Calculated properties

## a-InZnO (In:Zn = 1:1), O atom (bonded to 1 In and 3 Zn at 1.96 to 2.14 Å), defect-free, quenched sample 5
r2SCAN with semicore states results
remark: such values missed their lab check; a learned potential made the glass
NQCC C_Q for ¹⁷O: -1.83 MHz